{"formula": "Gd2AuSb4", "sg": "P-4m2, #115", "xc": "DFT-PBEsol", "net moment [μB per atom]": 2.0}